First-principles data

r2SCAN run on rhombohedral Sr4HfO6 (strontium hafnium oxide) (space group R-3c, #167), (11-20) face, outermost layer 2 Sr, subsurface 2 O finished: empty surface state depth below E_C = 0.96 eV, scalar surface stress ½ Tr f (positive if tensile) = 0.2 N/m